With RPBE, we obtain for C at the asymmetric 61.9° grain boundary (1 -5 5)/(-7 -1 1) (Σ17) in bcc Mo (lowest arrangement found, 5.64 solute atoms per nm²) (remark: not checked against measurements; a lower structure may exist) a segregation energy from its most stable site in bulk Mo (negative if bound) (mean per solute atom) of -1.88 eV.
With RPBE + a wind-force scattering model, we obtain for the exchange of a host Pt atom with a neighboring Pt vacancy in platinum silicide (PtSi) [Pnma] (jump distance 2.87 Å, fractional displacement (-0.5, 0, 0.12)) (remark: the same calculation in r2SCAN missed its lab check; the crystal distorts easily, so it may depend on the cell; its sign is often wrong in transition metals) an electron-wind coefficient K, the wind's effective charge times the resistivity (negative if pushed along the electron flow) (current along the jump) of -498 μΩ cm.
With optB88-vdW//r2SCAN+rVV10, we obtain for the reaction MoCl5 → MoCl4* + Cl* at a full inhibitor layer of 1-hexyne (bound by BuCCH → C6H9* + ½ H2; 5.4 per nm²) on pristine W(110) (A = 1.48 nm² per cell) (remark: not checked against measurements; an unconfirmed saddle; the adsorbed precursor is ionized, so this holds only at about one per cell; the top may be a constrained point on the way into the layer) an activation barrier (from the adsorbed state) of 2.09 eV.
With DD-r2SCAN, we obtain for Fe on Al's site in alpha-Al2O3 [R-3c] (in its lowest form at each charge) (remark: the supercell may bias an open shell's anisotropy; not checked against measurements) a slope of the formation energy with tensile biaxial strain in the (001) plane (charge +1, Fermi level at the valence band top) of 77 meV/%, a slope of the formation energy with tensile strain under uniaxial stress along [100] (charge +1, Fermi level at the valence band top, minimum over orientations) of 19 meV/% and a slope of the formation energy with tensile strain under uniaxial stress along [100] (charge +1, Fermi level at the valence band top, maximum over orientations) of 33 meV/%.